Compound  Space group  Case  Method  Remark  Result
rhombohedral TaNb₂WC₄ (tantalum niobium tungsten carbide)  R3m  (112̄0)-oriented surface, 4.7 Å film  HSEsol  -  work function 4.26 eV
CdInSbSe  R3m  (11-20) surface, 9.0 Å film  r2SCAN  -  ionization potential 5.32 eV
trigonal HfZrSi₂C₄  P3m1  -  PBEsol  -  median energy of the optical transitions 2.880 eV
VW2B2  P4/mbm  Sn substituting for V, 1 in 6  optB88-vdW  doubtful: it includes the strain energy of another functional's geometry  substitution energy 4.39 eV